1. Mg₂TiGa (P4/mmm), neutral Ga-on-Mg antisite (GaMg), supercell of 32 atoms: DFT-PBEsol density of states within about 0.4 eV of the Fermi energy 0.536 states/eV per atom
2. In₂GaP₃ (C2/m): rMS-RPBEl density of states within about 0.4 eV of the Fermi energy 0.469 states/eV per atom
3. ordered In₁.₅Al₀.₅NAs (Cm), substitutional Sn impurity at the In site (SnIn) (next to 1 N), 1 of 12 replaced: mBEEF density of states within about 0.4 eV of the Fermi energy 0.101 states/eV per atom
4. Zr3Rh2PdAl3 (P-62m), (10-10) surface, 18.5 Å film: DFT-HSE06 calculated energy band gap 0.00 eV
5. ordered La₃AsSe₀.₅S₁.₅ (C2/m), neutral La-site vacancy (VLa) (next to 2 As, 3 S and 1 Se), relative to the pure elements, supercell of 36 atoms: DFT-r2SCAN formation energy 3.15 eV
6. BaPt₄Al₄, thin film exposing the (101) face, film thickness ~8 Å, plane indexed on the ordered lattice, In replacing the outermost Al atoms: BEEF-vdW work function 4.43 eV
7. BiSb₃SeTe₅, substitutional Mg impurity at the Sb site (MgSb) (site 2 of 3) in a sheet, 1 of 6 replaced: DFT-PBEsol (remark: doubtful) work function 5.21 eV
8. La₃Ir₃Ga₂ (Cmcm): HSE12s calculated energy band gap 0.00 eV
9. La2PAs (P4/mmm), (110) surface, 12.1 Å film: DFT-r2SCAN average nearest-neighbor distance 2.993 Å, distance between the top and bottom atomic planes of the slab 9.226 Å, minimum nearest-neighbour distance 2.931 Å
10. HfPdAu₂ (Pmmn), neutral Au-site vacancy (VAu), relative to the pure elements, supercell of 32 atoms: DFT-HSE06 (remark: doubtful: it includes the strain energy of another functional's geometry) formation energy 1.76 eV
11. Sr2IrCu3Ga4 (P-4m2), neutral Xe interstitial, 30-atom cell, from the pure elements: DFT-PBEsol formation energy 5.32 eV
12. K2CdSiTe4 (I-42m), (100) surface, 4.2 Å film: PET-OMAD-S (machine-learned potential) surface energy 0.19 J/m2
13. Y₃Ge₂ (P4/mbm): GAM (remark: doubtful: it includes the strain energy of another functional's geometry) formation energy from the elements -0.53 eV/atom
14. GdPdTl(10-10) surface (P-62m), film thickness 20.0 Å: DFT-r2SCAN total magnetic moment per atom 2.49 μB per atom
15. TaNb₆In (Pm-3), neutral Nb-on-Ta antisite (NbTa), relative to the pure elements, supercell of 32 atoms: DFT-HSE06 (remark: doubtful: it includes the strain energy of another functional's geometry) formation energy 0.20 eV
16. ordered ZnSe₀.₅Te₀.₅(010) surface (Cm), film thickness 4.1 Å: DFT-PBEsol EA 3.13 eV
17. Ba₅ZnIn₂(010) surface (Pbam), film thickness 7.1 Å: r²SCAN+SOC (remark: doubtful: it includes the strain energy of another functional's geometry) surface energy 0.34 J/m2
18. ordered ZnZr₀.₅Ti₀.₅SnO₅ (Cm): rigid-ion Morse (force field) B0 153 GPa
19. Sr2IrNiO6 (I4/m), La substituting for Sr, 1 in 8: DFT-r2SCAN lattice parameter a 5.521 Å, cell parameter along the c axis 7.933 Å, mean dopant-site bond length (CN = 12) 2.736 Å, relative change in mean atomic volume 0.183 %
20. SrCo₂Ga₅ (Immm), neutral Co-on-Ga antisite (CoGa) (8-fold site), supercell of 32 atoms: DFT (LDA) density of states within about 0.4 eV of the Fermi energy 0.687 states/eV per atom, spin polarization near EF -9.32 %, total magnetic moment per cell 1.859 μ_B, maximum spin magnetic moment on a single atom 1.092 μ_B
21. ordered Hf₃Ta₂Al₀.₅Ga₀.₅C₂ (Cm): DFT-PBEsol V/N 15.7 Å³/atom
22. SrIr2Ge2 (I4/mmm), (100) surface, 4.2 Å film: HISS (remark: doubtful) density of states within about 0.2 eV of the Fermi energy 0.407 states/eV per atom
23. YAlCO (P6₃mc): DFT-HSE06 calculated energy band gap 2.23 eV
24. PdIn (Pm-3m), Nb substituting for In, 1 in 16: DFT-r2SCAN lattice parameter a 3.267 Å, mean dopant-site bond length (CN = 8) 2.765 Å, relative change in mean atomic volume -0.069 %
25. chalcopyrite CdGeP₂: DFT-PBEsol formation energy from the elements -0.10 eV/atom [experiment: formation enthalpy = -97.2 kJ/mol, or -0.252 eV/atom]
26. PdNi₄AlP (P4/mmm), substitutional Ga impurity at the Al site (GaAl), 1 of 4 replaced: DFT-r2SCAN density of states within about 0.4 eV of the Fermi energy 0.280 states/eV per atom
27. Ru₂Al₃(101) surface (I4/mmm), film thickness 6.0 Å: DFT-r2SCAN average nearest-neighbor distance 2.489 Å, distance between the top and bottom atomic planes of the slab 5.008 Å, minimum nearest-neighbour distance 2.421 Å
28. TiNi6Zn (P4/mmm), neutral Ti vacancy, 32-atom cell, from the pure elements: DFT-r2SCAN formation energy 3.82 eV
29. Nb₄GaC₂P (P-6m2), substitutional Li impurity at the Ga site (LiGa), 1 of 4 replaced: DFT-PBEsol density of states within about 0.4 eV of the Fermi energy 0.361 states/eV per atom
30. BaAgBi(100) surface (P4/nmm), film thickness 5.0 Å: DFT-r2SCAN EA 2.53 eV
31. CsTlTcFCl₅ (Imm2): DFT-PBEsol formation energy from the elements -1.27 eV/atom
32. Ta₂Nb₄As₃P₃ (Imm2), neutral Ta-site vacancy (VTa) (next to 2 As and 4 P), supercell of 48 atoms: DFT-HSE06 density of states within about 0.4 eV of the Fermi energy 0.256 states/eV per atom